DFT results

- near-interface V_O at Si(001)/SiO2, interface model 3, 5.7 Å into the amorphous SiO2 from interface 1, total charge 0, reaction: Si-Si + NH3 → Si-NH2 + H-Si: r2SCAN (remark: one path at one site in one model; an end point may not be fully relaxed; may include a change elsewhere in the stack; the path dips below its start; not checked against measurements) energy of the initial state relative to the neutral site alone and NH3 in the gas -0.39 eV